DFT results

| Compound | Symmetry | System | Theory | Remark | Result |
|---|---|---|---|---|---|
| Ba6O | R-3 | - | r2SCAN+rVV10 | - | magnetization M 0.11 μB/atom |
| Mg2TaBO6 | Pnma | F in an interstitial position | r2SCAN, against HSE06's band edges | - | donor transition level below the conduction band minimum 3.54 eV; acceptor ionization energy 2.39 eV; trap depth of the deepest defect level, relative to the nearest band edge 2.39 eV |
| ZnHf3V8O24 | P-1 | - | HSE06 | the magnetic order is undecided | maximum local moment m_max 0.72 μ_B; magnetic polarization J 0.14 T; energy by which FM order is favored over the best competing order -0.4 meV per magnetic atom |
| cubic Hf3N4 | I-43d | - | the study of doping limits (r2SCAN, against HSE06's band edges) | - | E_C − E_F at the n-type doping limit 0.30 eV; p-type Fermi-level pinning energy above the valence-band maximum 0.07 eV |
| BaB2O4 | Aea2 | - | r2SCAN+rVV10 | - | magnetization M 0.00 μB/atom |
| Ac49Ru | R-3m | - | PBEsol | - | theoretical density 9.06 g/cm^3; formation energy ΔE_cp relative to the most competing phases 69 meV per atom; electronic density of states at the Fermi level N(E_F) 1.78 per eV per atom |
| Li6Ca2PbO6 | R-3 | - | r2SCAN | - | cell volume per atom 11.1 Å^3/atom |
| FeCo7Si16 | Fm-3m | - | r2SCAN | - | incompressibility 197 GPa |
| RbMnZnAs2 | I-4m2 | - | the study of a magnetic slab (r2SCAN) | - | increase in the most magnetic element's local moment at the surface -0.01 μ_B |
| CsRbPdGe2 | Pmma | (101) surface | r2SCAN+rVV10 | - | E_surf 0.30 J/m2 |
| Al2Mo3N6 | P63/mcm | - | r2SCAN | - | theoretical density 6.66 g/cm^3; cohesion energy 5.77 eV atom⁻¹ |
| ZnInGaP4H4 | Pc | - | HSE06 | - | heat of formation -0.23 eV atom⁻¹ |
| Rh2AgSn | Fm-3m | (110) surface, slab: large | the study of adsorption in BEEF-vdW (on RPBE's structures) | - | σ(E_ads) of H2O from the BEEF-vdW ensemble 0.16 eV; σ(E_ads) of NH3 from the BEEF-vdW ensemble 0.20 eV; BEEF-vdW ensemble standard deviation of E_ads(H2O) − E_ads(NH3) 0.08 eV |
| HfTa2Fe2CuInSb2 | Imm2 | (010) surface, without spin polarization | r2SCAN | may be polar | E_surf 1.99 J/m2 |
| TlZnScSe3 | R3m | - | r2SCAN | - | cell volume per atom 25.2 Å^3/atom |
| Hf2OsC | R-3m | (10-11) surface | r2SCAN | - | vacuum work function 3.75 eV |
| Cu2CdSiSe4 | I-42m | - | r2SCAN | - | theoretical density 5.41 g/cm^3; formation energy ΔE_cp relative to the most competing phases -2 meV per atom; cohesion energy 3.43 eV atom⁻¹ |
| La2O3 | R-3c | (10-10) surface | r2SCAN+rVV10 | - | E_surf 1.14 J/m2 |
| SnSeS | P3m1 | - | r2SCAN | - | heat of formation -0.45 eV atom⁻¹ |
| KLuO2 | R-3m | - | r2SCAN+rVV10 | - | computed band gap E_g 4.19 eV |
| AgPb2Nb3O10 | Imm2 | - | HSEsol | - | computed band gap E_g 1.25 eV |
| BaLaAu2Zn | Pmmn | - | r2SCAN | - | computed band gap E_g 0.00 eV |
| Sc7In2B10Bi | P3m1 | - | r2SCAN | - | incompressibility 112 GPa |
| Hf4C3O | Pm-3m | - | r2SCAN | - | weighted surface energy of the Wulff shape 1.70 J/m2; area fraction of the dominant facet family in the Wulff shape 100 %; flatness of the minimum-surface-energy crystal shape 1; elongation of the crystal's equilibrium form 1; sphericity of the Wulff shape 0.81; formation energy of a 5 nm nanoparticle -1.308 eV atom⁻¹ |